DFT results

Calculations on the Si self-interstitial (Siᵢ) in Zr₂Si [I4/mcm] with DFT (r2SCAN) (remark: not checked against measurements) yield a migration volume ΔVm along [001] of -1.3 Å³, a Vineyard prefactor of the jump rate, c-axis hop of 7.2 THz and a modulus of the saddle-point imaginary phonon frequency for c-axis migration of 3.1 THz.
Calculations on a Si monovacancy (VSi) in CaSi [Cmcm] with DFT (r2SCAN) (remark: not checked against measurements; uses lower magnetic states in which it wasn't relaxed) yield a migration volume ΔVm along [001] of -4.1 Å³, a Vineyard prefactor of the jump rate, c-axis hop of 11 THz and a modulus of the saddle-point imaginary phonon frequency for c-axis migration of 4.8 THz.
Calculations on Si vacancy in ZrSi [Cmcm] with DFT (r2SCAN) (remark: not checked against measurements) yield a migration volume ΔVm along [001] of 0.1 Å³, a Vineyard prefactor of the jump rate, c-axis hop of 5.4 THz and a modulus of the saddle-point imaginary phonon frequency for c-axis migration of 4.8 THz.
With DFT (r2SCAN), we obtain for Rh on Si's site paired with one Si vacancy in RhSi [Pnma] (remark: not checked against measurements; a lower path may exist) a migration volume ΔVm along [001] of 1.7 Å³, a Vineyard prefactor of the jump rate, c-axis hop of 13 THz and a modulus of the saddle-point imaginary phonon frequency for c-axis migration of 5.5 THz.
Calculations on a Ru monovacancy (VRu) in Ru₂Si [Pnma] with DFT (r2SCAN) (remark: not checked against measurements) yield a migration volume along b of 2.2 Å³, an attempt frequency for hops along the b axis (Vineyard theory) of 14 THz and an absolute value of the imaginary vibrational frequency of the transition state for the hop along b of 2.1 THz.
Calculations on the Ni self-interstitial (Niᵢ) in NiSi [Pnma] with DFT (r2SCAN) (remark: not checked against measurements) yield a migration volume ΔVm (∥ a) of 3.1 Å³, a harmonic transition state theory (hTST) attempt frequency for jumps along a of 64 THz and a magnitude of the unstable-mode frequency at the saddle point along the a direction of 4.1 THz.
Calculations on a Pt monovacancy (VPt) in PtAl [P2₁3] with DFT (r2SCAN) (remark: not checked against measurements) yield a migration volume of 6.1 Å³, a Vineyard prefactor of 9.8 THz and a modulus of the transition state's imaginary vibrational frequency of 2.5 THz.
Calculations on titanium–silicon divacancy in TiSi [Pnma] with DFT (r2SCAN) (remark: not checked against measurements; uses lower magnetic states in which it wasn't relaxed) yield a migration volume ΔVm (∥ a) of -2.8 Å³, a harmonic transition state theory (hTST) attempt frequency for jumps along a of 530 THz and a magnitude of the unstable-mode frequency at the saddle point along the a direction of 4.9 THz.
Calculations on the Mo self-interstitial (Moᵢ) in Mo₅Si₃ [I4/mcm] with DFT (r2SCAN) (remark: not checked against measurements; its lowest form is Mo on Si's site plus Si interstitial) yield a migration volume ΔVm along [001] of 3.4 Å³, a Vineyard prefactor of the jump rate, c-axis hop of 1.1 THz and a modulus of the saddle-point imaginary phonon frequency for c-axis migration of 1.4 THz.
Calculations on Ca_Si–V_Si defect complex in CaSi₂ [R-3m] with DFT (r2SCAN) (remark: not checked against measurements; a lower path may exist) yield a migration volume in the basal plane of -0.8 Å³, a Vineyard attempt frequency in the basal plane of 280 THz and a magnitude of the imaginary frequency at the saddle point for basal-plane migration of 1.4 THz.
With DFT (r2SCAN), we obtain for titanium–silicon divacancy in TiSi₂ [Fddd] (a < b < c) (remark: not checked against measurements; a lower path may exist) a migration volume ΔVm along [001] of -3.1 Å³, a Vineyard prefactor of the jump rate, c-axis hop of 110 THz and a modulus of the saddle-point imaginary phonon frequency for c-axis migration of 3.1 THz.
With DFT (r2SCAN), we obtain for Ti on Al's site paired with one Al vacancy in Al2Ti [Cmmm] (with the a axis shorter than b) (remark: not checked against measurements; uses lower magnetic states in which it wasn't relaxed) a migration volume ΔVm along [001] of 2.7 Å³, a Vineyard prefactor of the jump rate, c-axis hop of 7.7 THz and a modulus of the saddle-point imaginary phonon frequency for c-axis migration of 4.6 THz.
Calculations on Si vacancy in Hf2Si [I4/mcm] with DFT (r2SCAN) (remark: not checked against measurements) yield a migration volume ΔVm along [001] of 3.3 Å³, a Vineyard prefactor of the jump rate, c-axis hop of 24 THz and a modulus of the saddle-point imaginary phonon frequency for c-axis migration of 5.6 THz.
Calculations on Ni_Al–V_Al defect complex in Al₃Ni [Pnma] with DFT (r2SCAN) (remark: not checked against measurements; its lowest form is Ni vacancy plus 2 × Ni on Al's site; a lower path may exist) yield a migration volume ΔVm (∥ a) of 5.7 Å³, a harmonic transition state theory (hTST) attempt frequency for jumps along a of 9.8 THz and a magnitude of the unstable-mode frequency at the saddle point along the a direction of 3.4 THz.
Calculations on a Si monovacancy (VSi) in ScSi [Cmcm] with DFT (r2SCAN) (remark: not checked against measurements) yield a migration volume ΔVm along [001] of -1.3 Å³, a Vineyard prefactor of the jump rate, c-axis hop of 21 THz and a modulus of the saddle-point imaginary phonon frequency for c-axis migration of 3.9 THz.
With DFT (r2SCAN), we obtain for La_Al–V_Al defect complex in Al₂La [Fd-3m] (remark: not checked against measurements) a migration volume of 12.8 Å³, a Vineyard prefactor of 1.8 THz and a modulus of the transition state's imaginary vibrational frequency of 3.8 THz.
With DFT (r2SCAN), we obtain for the Ta self-interstitial (Taᵢ) in Ta₂Si [I4/mcm] (remark: not checked against measurements; its lowest form is Ta on Si's site plus Si interstitial) a migration volume in the basal plane of -1.3 Å³, a Vineyard attempt frequency in the basal plane of 10 THz and a magnitude of the imaginary frequency at the saddle point for basal-plane migration of 1.9 THz.
With DFT (r2SCAN), we obtain for lutetium–silicon divacancy in LuSi [Cmcm] (remark: not checked against measurements; a lower path may exist) a migration volume ΔVm (∥ a) of -2.3 Å³, a harmonic transition state theory (hTST) attempt frequency for jumps along a of 200 THz and a magnitude of the unstable-mode frequency at the saddle point along the a direction of 2.9 THz.
Calculations on Al vacancy in Pt2Al3 [P-3m1] with DFT (r2SCAN) (remark: not checked against measurements) yield a migration volume ΔVm along [001] of 2.5 Å³, a Vineyard prefactor of the jump rate, c-axis hop of 9.8 THz and a modulus of the saddle-point imaginary phonon frequency for c-axis migration of 4.4 THz.
With DFT (r2SCAN), we obtain for Si_Hf–V_Hf defect complex in HfSi [Pnma] (remark: not checked against measurements; a lower path may exist) a migration volume along b of 4.2 Å³, an attempt frequency for hops along the b axis (Vineyard theory) of 9.4 THz and an absolute value of the imaginary vibrational frequency of the transition state for the hop along b of 1.3 THz.
Calculations on W_Si–V_Si defect complex in W₅Si₃ [I4/mcm] with DFT (r2SCAN) (remark: not checked against measurements; a lower path may exist) yield a migration volume ΔVm along [001] of 8.3 Å³, a Vineyard prefactor of the jump rate, c-axis hop of 0.81 THz and a modulus of the saddle-point imaginary phonon frequency for c-axis migration of 6.7 THz.
With DFT (r2SCAN), we obtain for the Zr self-interstitial (Zrᵢ) in Al₃Zr [I4/mmm] (ZrAl3 prototype, tI16) (remark: not checked against measurements; its lowest form is Zr on Al's site plus Al interstitial) a migration volume in the basal plane of 8.0 Å³, a Vineyard attempt frequency in the basal plane of 4.7 THz and a magnitude of the imaginary frequency at the saddle point for basal-plane migration of 3.1 THz.
With DFT (r2SCAN), we obtain for Si_Pd–V_Pd defect complex in Pd₂Si [P-62m] (remark: not checked against measurements; its lowest form is 2 × Pd vacancy plus Si interstitial; a lower path may exist; the crystal distorts easily, so it may depend on the cell) a migration volume in the basal plane of 6.7 Å³ and a magnitude of the imaginary frequency at the saddle point for basal-plane migration of 2.1 THz.
With DFT (r2SCAN), we obtain for Al_Nb–V_Nb defect complex in Al₃Nb [I4/mmm] (D0_22 structure) (remark: not checked against measurements) a migration volume in the basal plane of 6.4 Å³, a Vineyard attempt frequency in the basal plane of 590 THz and a magnitude of the imaginary frequency at the saddle point for basal-plane migration of 2.9 THz.
Calculations on Pd on Si's site paired with one Si vacancy in PdSi [Pnma] with DFT (r2SCAN) (remark: not checked against measurements) yield a migration volume along b of -1.3 Å³, an attempt frequency for hops along the b axis (Vineyard theory) of 180 THz and an absolute value of the imaginary vibrational frequency of the transition state for the hop along b of 1.4 THz.
Calculations on bound pair of Al vacancies in Al [Fm-3m] with DFT (r2SCAN) (remark: not checked against measurements) yield a migration volume of 0.0 Å³, a Vineyard prefactor of 18 THz and a modulus of the transition state's imaginary vibrational frequency of 1.5 THz.
With DFT (r2SCAN), we obtain for a Si monovacancy (VSi) in Pt₂Si [I4/mmm] (remark: not checked against measurements; a lower path may exist) a migration volume ΔVm along [001] of 11.4 Å³, a Vineyard prefactor of the jump rate, c-axis hop of 9.8 THz and a modulus of the saddle-point imaginary phonon frequency for c-axis migration of 4.0 THz.
Calculations on osmium–aluminum divacancy in OsAl [Pm-3m] with DFT (r2SCAN) (remark: not checked against measurements; its lowest form is 2 × Os vacancy plus Os on Al's site; a lower path may exist; uses lower magnetic states in which it wasn't relaxed) yield a migration volume of -7.0 Å³ and a modulus of the transition state's imaginary vibrational frequency of 2.6 THz.
Calculations on an Al monovacancy (VAl) in Al₃Hf [I4/mmm] (D0_22 structure) with DFT (r2SCAN) (remark: not checked against measurements) yield a migration volume in the basal plane of 4.2 Å³, a Vineyard attempt frequency in the basal plane of 8.2 THz and a magnitude of the imaginary frequency at the saddle point for basal-plane migration of 4.3 THz.
With DFT (r2SCAN), we obtain for zirconium–silicon divacancy in ZrSi₂ [Cmcm] (remark: not checked against measurements; a lower path may exist) a migration volume ΔVm along [001] of 0.4 Å³, a Vineyard prefactor of the jump rate, c-axis hop of 81 THz and a modulus of the saddle-point imaginary phonon frequency for c-axis migration of 3.3 THz.
Calculations on an Al monovacancy (VAl) in AuAl [P2₁/m] (β = 92°) with DFT (r2SCAN) (remark: not checked against measurements; the path runs obliquely to this direction) yield a ΔVm for the hop across (001) of 4.8 Å³, an attempt frequency ν* from harmonic transition-state theory (Vineyard), across (001) of 7.4 THz and a magnitude of the imaginary frequency at the saddle point across (001) of 1.5 THz.
Calculations on Al vacancy in Al6Re [Cmcm] with DFT (r2SCAN) (remark: not checked against measurements) yield a migration volume along b of 1.3 Å³, an attempt frequency for hops along the b axis (Vineyard theory) of 6.5 THz and an absolute value of the imaginary vibrational frequency of the transition state for the hop along b of 5.2 THz.